DFT results

crystal; system; theory; remark; IAO-derived net atomic charge q(Si) in the ground state [e]
nitrided SiO2/4H-SiC(11-20); "Si atom (bonded to 1 H at 1.80 Å and 4 C at 1.89 to 1.93 Å; bonded to the added H; 5.3 Å into the 4H-SiC from the interface) at interstitial H (charge -1; 6.8 Å into the 4H-SiC from the interface) in a stack"; HSE; one small model of the interface; 1.07